When Zn2SnGeP4 in I-4 is calculated with r2SCAN+rVV10, the volumetric mass density is 4.40 g cm⁻³, the signed distance to the hull of all other phases (positive above) is 7 meV per atom and the atomisation energy per atom is 3.40 eV/atom. When BaGdCl5 in C2/c (U: 5, valence: 3) is calculated with r2SCAN+U, with Gd³⁺ and U = 5 eV, the uppermost filled 4f level position calculated with r2SCAN + Hubbard U is -6.5 eV and the lowest empty 4f level in r2SCAN+U is 5.5 eV.